Calculated properties

At the PBE0-D3(BJ)//ωB97X-D3(BJ) level, the gas-phase electron-impact dissociative ionization e + GeF(OH)2 → GeF(OH)⁺ + OH + 2e (remark: not checked against measurements) shows a thermochemical threshold at 0 K of 12.45 eV.

According to PBEsol, Si randomly substituted for Hf in HfN in Fm-3m (defect-to-lattice-site ratio 5.8:100, corresponding to 12% of the hafnium positions) has a density of states at the Fermi level of 0.30 states/(eV atom).

At the HSE06-D3(BJ)//r2SCAN+rVV10 level, the reaction O-H* + MoCl5 → O-MoCl4* + HCl at a full inhibitor layer of 3-hexyne (bound by hexyne + H* → C6H11*; 2.7 per nm²), less one molecule per cell, on OH-terminated amorphous TiO2 (4.1 OH nm⁻²) (1.46 nm² surface unit cell) (remark: not checked against measurements; an unconfirmed saddle; its electronic state is in doubt; one patch of a glass that a learned potential made) shows an energy of the transition state with respect to the separated reactants of -0.35 eV, an E_TS − E_IS, with the adsorbed state as initial state (IS) of 1.09 eV and a ΔE_TS, inhibited minus uninhibited surface, each at its best site of 0.77 eV.

At the HSE06-D3(BJ)//r2SCAN+rVV10 level, RuO4 adsorbed on a full inhibitor layer of 2,2,6,6-tetramethyl-3,5-heptanedione (enol) (bound by Hthd + NH2* → C11H19O2* + NH3; 1.7 per nm²) on non-crystalline Si3N4 with 4.3 surface NH2 and 4.3 surface NH per square nanometer (1.16 nm² surface unit cell) (remark: not checked against measurements; its electronic state is in doubt; one patch of a glass that a learned potential made; the slab has a lower form) shows an energy change on adsorption of the intact molecule (negative if bound) of -0.38 eV.

At the transition-state theory on RPBE//r2SCAN+rVV10 level, the reaction C (second layer) + Si (top layer) → C (top layer) + Si (second layer) (direct exchange between the top two layers; the two bonded atoms swap places directly, with no adatom or vacancy to help) on H-covered Si(001)-2×1, strained by −1.5% in its plane (surface cell area 2.29 nm²) (remark: not checked against measurements; a spin crossing wasn't calculated; a structure isn't fully relaxed; its electronic state is in doubt) shows a log10(k/s⁻¹) at 400 °C of -8.4, a log10(k/s⁻¹) at 600 °C of -3.3, a log10(k/s⁻¹) at 800 °C of -0.1 and a log10(k/s⁻¹) at 1000 °C of 2.0.

According to r²SCAN, an extra Sb atom in amorphous TaN (relaxed from the largest voids, mean over sites) (remark: this method missed its lab check; a learned potential made the glass; single hops understate the barrier to diffusion) has a migration barrier of the lowest-energy single hop, relative to its starting site of 3.37 eV and an E_sol at the TS of the minimum-barrier hop (vs. bulk Sb) of 5.24 eV.

At the ωB97M-V/C-PCM//B3LYP-D4 level, the SiON wet-etch step in which HF and H3O⁺ jointly cleave the Si-O bond of the model cluster Si(NH2)(OH)2-OSiH3 in water (3 extra explicit H2O, [preassociated etchant] = 1 M, associative mechanism) (remark: this method missed its lab check; probably overstates the barrier, as another protonated group would leave first) shows a ΔG‡ at 25 °C (maximum rise in G from the reactants or any prior minimum) of 31.5 kJ mol⁻¹ and a per-bond log10 TST rate (rate in s⁻¹) for 1 M preassociated etchant at T = 25 °C of 7.3.

According to ωB97X-D3(BJ), gaseous PCl2(SH)⁻ (doublet, anion of: dichloro(sulfanyl)phosphine) has a shortest center-to-ligand P-Cl distance of 2.286 angstrom, a longest P–Cl distance from the central atom to a ligand of 2.487 angstrom, a P–S distance of 2.106 angstrom, a chlorine–phosphorus–chlorine angle of 177 °, a smallest Cl–P–S bond angle of 87 ° and a maximum bond angle θ(Cl-P-S) of 90 °.